First-principles data

Q: What does SevenNet-0 (machine-learned potential) give for Hf2NbIr9 [P-3m1]?
A: The bulk modulus is 287 GPa.

Q: What does r²SCAN give for Ca2Sc3Se6 [C2/m]?
A: The volume is 24 Å³/atom.

Task: estimate the PBEsol+D3 result for ordered HgSe₀.₅S₀.₅ [P2₁/m] (remark: doubtful: it includes the strain energy of another functional's geometry).
Answer: energy of formation -0.2 eV/atom

Q: What does HSE06 give for the (11-20) surface of Cd3ZnS3Te [P3m1] (10.3 Å film)?
A: The mean distance to the nearest neighbour is 2.472 Å, the distance between the film's outermost nuclei is 9.737 Å and the shortest distance between two atoms is 2.252 Å.

Task: estimate the HSE12 result for the (10-10) surface plane of Sc₄Pd₂CuIn [R-3m] (6.8 Å film).
Answer: computed band gap 0.0 eV

Q: What does HISS+SOC give for a 2D sheet of Bi₅SbSe₃Te₆ (remark: doubtful)?
A: The electron affinity is 5.3 eV.

Task: estimate the BEEF-vdW result for the (010) surface plane of Sc₆AsS₅ [C2/m] (16.5 Å film).
Answer: work function 3.2 eV

Task: estimate the EAM (force field) result for TaNiPdAu [F222].
Answer: volume 15 Å³/atom